{"compound": "Y4ZrRuRhN", "space_group": "Cc", "system": "(11-1) surface", "method": "r2SCAN meta-GGA", "E_surf [J/m2]": 1.40}
{"compound": "orthorhombic PbZrO3", "system": "(120) surface", "method": "r2SCAN meta-GGA", "E_surf [J/m2]": 0.84}
{"compound": "Sc2Pt2SnTe", "space_group": "I-42d", "system": "(110) surface", "method": "r2SCAN meta-GGA", "E_surf [J/m2]": 1.29}
{"compound": "KPb4LaSe6", "space_group": "I4_1/amd", "system": "(103) surface", "method": "r2SCAN+rVV10", "E_surf [J/m2]": 0.43}
{"compound": "Ti4Ge3SiO16", "space_group": "P-42m", "system": "(101) surface", "method": "r2SCAN meta-GGA", "E_surf [J/m2]": 1.03}
{"compound": "CuCd2InS4", "space_group": "I-4", "system": "(102) surface", "method": "r2SCAN+rVV10", "E_surf [J/m2]": 0.64}
{"compound": "AgNbO3", "space_group": "R3c", "system": "(02-21) surface", "method": "r2SCAN meta-GGA", "E_surf [J/m2]": 0.87}
{"compound": "ZnMnS2", "space_group": "Pna2_1", "system": "(120) surface", "method": "r2SCAN meta-GGA", "E_surf [J/m2]": 0.54}
{"compound": "α-GeTe", "space_group": "R3m", "system": "(12-32) surface", "method": "r2SCAN+rVV10", "E_surf [J/m2]": 0.45}
{"compound": "Mo2SiAs", "space_group": "P-6m2", "system": "(10-12) surface", "method": "DFT (PBEsol)", "E_surf [J/m2]": 2.34}
{"compound": "HgGe5Si2SbAs", "space_group": "P3m1", "system": "(11-20) surface", "method": "r2SCAN meta-GGA", "E_surf [J/m2]": 0.92}
{"compound": "Rb3LuGe2O7", "space_group": "P6_3/mmc", "system": "(11-20) surface", "method": "r2SCAN meta-GGA", "E_surf [J/m2]": 0.93}